DFT results

compound, system, method, remark, result
In-Ga-O in the amorphous phase (In:Ga at. ratio 3:1), "O atom (bonded to 2 In and 1 Ga at 1.82 to 2.28 Å), melt-quench model no. 3, without defects", HSE06 on r2SCAN geometries, such values missed their lab check; a learned potential made the glass, quadrupole coupling C_Q of ¹⁷O 1.65 MHz
bare tungsten(110), "MoOCl4 adsorbed on a full inhibitor layer of ethanol (bound by EtOH → C2H5O* + ½ H2; 6.7 per nm²), 1.48 nm² periodic slab, gas held at 10 Pa", transition-state theory on rev-vdW-DF2//r2SCAN+rVV10, "not checked against measurements; each molecule is taken to wait as the bound ion; the adsorbed precursor is ionized, so this holds only at about one per cell; with estimated vibrations", "log10 of the equilibrium fractional coverage by the intact molecule, ignoring reactions (400 °C) -0.1"